When the reaction O-H* + AlCl3 → O-AlCl2* + HCl (first ligand exchange) on hydroxylated β-Ga2O3(010) with a terminal-OH coverage of 5.8 per nm² and a bridging-OH coverage of 5.8 per nm² (1.37 nm² cell) is calculated with r2SCAN+rVV10 (remark: this method missed its lab check on barriers; a lower path may exist; the path ends above the lowest product, and the step's own rise may be far lower; the saddle may be that of another motion), the overall reaction barrier, maximum energy rise from any state to a subsequent state, including product desorption is 1.59 eV.

When the reaction P(SiH3)3(g) + Cl* → P(SiH3)2* + SiH3Cl(g) (exchange with a surface group; the two bonds swap partners) at a surface Si atom on Si(001)-2×1 with Cl termination (2.36 nm² cell) is calculated with HSE06-D3(BJ)//r2SCAN+rVV10 with a ωB97M-V cluster correction (remark: not checked against measurements; includes a rearrangement after desorption), the effective barrier with desorption included (largest climb from any state to a later one along the reaction path) is 1.34 eV.

We ran HSE06-D3(BJ)//r2SCAN+rVV10 with a ωB97M-V cluster correction on the etch step (*Ge)GeF3 + HF(g) + H2O(g) → *GeH + GeF4(g) + H2O(g) (HF breaking the last Ge-Ge back bond, with H2O as the proton's relay; once the site has reacted with 2 HF) on Ge(111) with a monolayer of H (one on each outermost Ge atom) (1.25 nm² cell) (remark: r2SCAN+rVV10 missed its lab check on barriers; a barrierless path may exist; a better way to the gas may need less; a lower path may exist; other bonds change too; the product probably lies well above its usual form) and found that its effective barrier (largest energy rise from an earlier to a later state along the pathway, including desorption) is 2.33 eV.

When the reaction O-Y(MeCp)2* + H2O → O-Y(MeCp)(OH)* + MeCpH (co-reactant's ligand exchange; following O-H* + Y(MeCp)3 → O-Y(MeCp)2* + MeCpH; the grafted Y is bonded to one O and one OH of the surface) on α-cristobalite SiO2(101) with 4.9 single silanols per nm² (1.63 nm² cell) is calculated with HSE06-D3(BJ)//r2SCAN+rVV10 (remark: r2SCAN+rVV10 missed its lab check on barriers; the path ends above the lowest product, and the step's own rise may be far lower), the effective barrier with desorption included (largest climb from any state to a later one along the reaction path) is 1.72 eV.

When N diffusion toward the bulk at the Si-terminated NbSi2(10-12) surface (the most weakly bound atom of an adsorbed layer of 4.9 N atoms/nm² (5 per cell), with the others left on the surface, from its most stable site on the surface to that up to 2.15 Å deep) is calculated with BEEF-vdW on rescaled rev-vdW-DF2 geometries (remark: not checked against measurements), the energy barrier for the entire pathway, neglecting zero-point vibrational energy is 1.09 eV.

We ran rev-vdW-DF2 on outward diffusion of O on Si-terminated TiSi2 (C49) (021) (axes a < c < b, the most weakly bound atom of an adsorbed layer of 4.9 O atoms/nm² (4 per cell), with the others left on the surface, from its most stable site 2.37 to 4.73 Å deep to that up to 2.37 Å deep) (remark: not checked against measurements; the real surface would probably be partly covered by its own adatoms) and found that its energy barrier for the entire pathway, neglecting zero-point vibrational energy is 0.63 eV, its ZPE-corrected barrier minus uncorrected barrier is -0.03 eV and its preexponential factor A at 300 °C is 8e+12 s⁻¹.

We ran RPBE//r2SCAN+rVV10 on the etch step (*C)3Si• + CCl4(g) → (*C)3SiCl + CCl3(g) (the dangling bond taking Cl from CCl4) on 4H-SiC(0001):H (1 H per top Si) (0.98 nm² cell) (remark: r2SCAN+rVV10 missed its lab check on barriers; no saddle was found; on the hexagonally stacked one of this polytype's two terraces; semilocal DFT tends to lower or remove radicals' barriers) and found that its effective barrier (largest energy rise from an earlier to a later state along the pathway, including desorption) is 0.00 eV.

We ran r2SCAN+rVV10 on rescaled rev-vdW-DF2 geometries on inward diffusion of H at the stepped Rh(211) surface (the most weakly bound atom of an adsorbed layer of 15.5 H atoms/nm² (11 per cell), with the others left on the surface, from its most stable site up to 2.15 Å deep to that 2.15 to 4.3 Å deep) (remark: not checked against measurements; the slab may have a lower magnetic state) and found that its energy barrier for the entire pathway, neglecting zero-point vibrational energy is 0.44 eV.

When the ligand transfer F* + Htfac → tfac* + HF (tfac = trifluoroacetylacetonate), which hands tfac to a top Hf atom (originally bonded to 5 F and 3 O) on fluorine-terminated m-HfO2(-111) with a F surface density of 18.3 nm⁻² (1.31 nm² cell) is calculated with r2SCAN+rVV10 (remark: this method missed its lab check on barriers; includes a rearrangement after desorption; the barrier may be largely the molecule's release from another site; the starting site has a lower form; the surface is metastable, as it has a lower form), the overall activation energy with desorption included, taken as the largest climb from any state to a later one is 1.64 eV.

We ran HSE06-D3(BJ)//r2SCAN+rVV10 with a ωB97M-V cluster correction on the etch step (*N)2(*NH)SiH + HF(g) + H2O(g) → (*N)(*NH)SiHF + *NH + H2O(g) (HF breaking the Si-N back bond (to *N), with H2O as the proton's relay) on β-Si3N4(0001) with 6.0 Si-H and 6.0 NH per nm² (1.50 nm² cell) (remark: r2SCAN+rVV10 missed its lab check on barriers; a better way to the gas may need less) and found that its effective barrier (largest energy rise from an earlier to a later state along the pathway, including desorption) is 0.93 eV.

We ran r2SCAN+rVV10 on rescaled rev-vdW-DF2 geometries on F out-diffusion at Si-terminated PtSi(011) (axes b < a < c, the most weakly bound atom of an adsorbed layer of 5.1 F atoms/nm² (4 per cell), with the others left on the surface, from its most stable site 2.37 to 4.73 Å deep to that up to 2.37 Å deep) (remark: not checked against measurements) and found that its energy barrier for the entire pathway, neglecting zero-point vibrational energy is 1.42 eV.

We ran r2SCAN+rVV10 on rescaled rev-vdW-DF2 geometries on outward migration of fluorine at the aluminum-terminated θ-CuAl2(001) surface (the most weakly bound atom of an adsorbed layer of 5.5 F atoms/nm² (4 per cell), with the others left on the surface, from its most stable site up to 2.15 Å deep to that on the surface) (remark: not checked against measurements; the saddle leads to a state with another adatom moved) and found that its energy barrier for the entire pathway, neglecting zero-point vibrational energy is 0.72 eV.

When inward transport of sulfur atoms at the (100)-oriented tungsten surface (1.2 S atoms/nm², from its most stable site on the surface to that 2.15 to 4.3 Å deep) is calculated with BEEF-vdW on rescaled rev-vdW-DF2 geometries (remark: not checked against measurements; the saddle leads to a state with a displaced host atom), the energy barrier for the entire pathway, neglecting zero-point vibrational energy is 6.59 eV.

We ran rev-vdW-DF2//r2SCAN+rVV10 on the etch step *RuF3 + *F → RuF4(g) (the Ru is an adatom, and takes F from the terrace) on Ru(10-10) with 1.1 F/nm² on the terrace (0.92 nm² cell) (remark: not checked against measurements; a higher saddle may lie on the way; its electronic state is in doubt; r2SCAN+rVV10's magnetism here may be an artefact; the open-shell product is less sure) and found that its overall activation energy with desorption included, taken as the largest climb from any state to a later one is 5.37 eV.

We ran ωB97M-V//r2SCAN+rVV10 on the ligand transfer F* + SnCl4 → Cl* + SnFCl3, which hands Cl to a top Zr atom (originally bonded to 5 F and 3 O) on fluorine-terminated m-ZrO2(-111) with a F surface density of 18.0 nm⁻² (1.33 nm² cell) (remark: r2SCAN+rVV10 missed its lab check on barriers; a higher saddle may lie on the way; a more strongly bound state lies off this path; the ligand ends on another atom; the saddle may be that of another motion; the starting site has a lower form; the surface is metastable, as it has a lower form) and found that its overall activation energy with desorption included, taken as the largest climb from any state to a later one is 1.27 eV.

We ran rev-vdW-DF2 on F diffusion toward the bulk at the Sc-terminated ScSi(010) surface (axes c < a < b, 1.7 F atoms/nm², from its most stable site on the surface to that up to 2.15 Å deep) (remark: not checked against measurements; the saddle leads to a state with a displaced host atom) and found that its energy barrier for the entire pathway, neglecting zero-point vibrational energy is 3.57 eV, its ZPE-corrected barrier minus uncorrected barrier is 0 eV and its preexponential factor A at 300 °C is 2.3e+12 s⁻¹.